crystal, space group, case, theory, work function [eV]
HfZrS₂Te₂, -, 2D sheet, rev-vdW-DF2, 5.22
ZrFeNiSi₂(100) surface, I-4m2, slab thickness = 7.4 Å, DFT (r2SCAN), 4.46
SrPtZn(11-20) surface, P-6m2, slab thickness = 4.3 Å, r²SCAN+rVV10, 2.97
Ir₈Cu(100) surface, I4/mmm, slab thickness = 4.0 Å, BEEF-vdW, 5.13
ZrAuCu(100) surface, I4mm, slab thickness = 8.5 Å, mBEEF, 3.94
ZrNbTe4, C2/m, "sheet, 2 layers", HSEsol, 4.82
Sc₆O₅(010) surface, C2/m, slab thickness = 9.4 Å, mTASK, 2.23
ZrCoBC(100) surface, P4/nmm, slab thickness = 5.0 Å, vdW-DF3-opt1, 4.51
ZrV₂SnSe₈, C2, "2D sheet, number of layers: 1", rMS-RPBEl, 5.55
MnFe₄(001) surface, Fmmm, slab thickness = 9.9 Å, DFT-PBEsol, 5.01
Sc2PdSi2, P4/mbm, "(100) surface, 6.3 Å film", TM, 3.71
Y₃C₂(11-20) surface, R-3m, slab thickness = 7.2 Å, AM05, 1.69
NiAuSn6, R-3, "(11-20) surface, 12.7 Å film", SOGGA, 4.19
Heusler ZrNi₂Ga(110) surface, -, slab thickness = 6.4 Å, r²SCAN+SOC, 3.86
EuC2, I4/mmm, "(100) surface, 9.5 Å film", DFT-PBEsol, 3.46
Mg₂NbPd₃(110) surface, P4/mmm, slab thickness = 10.3 Å, r²SCAN+D3(BJ)-ATM, 4.14
Co₂N, -, "(100) thin film, thickness ≈ 8 Å, Zn substituted for the outermost Co", DFT-PBEsol, 4.38
IrNi(100) surface, I4₁/amd, slab thickness = 3.6 Å, DFT (r2SCAN), 5.30
Ti₈In(100) surface, I4/mmm, slab thickness = 8.9 Å, hybrid DFT (HSE06), 3.20
MnCo₄(110) surface, I4/m, slab thickness = 3.9 Å, DFT-PBEsol, 4.55
V₃Ir(110) surface, Fm-3m, slab thickness = 8.4 Å, GAM, 4.57
LaFe₂C₂(010) surface, Fddd, slab thickness = 4.3 Å, DFT-PBEsol, 3.12
BaCrS₂(100) surface, P4/nmm, slab thickness = 11.4 Å, DFT-PBEsol, 3.22
RuIr₃(111) surface, Pm-3m, slab thickness = 6.6 Å, r²SCAN+SOC, 5.25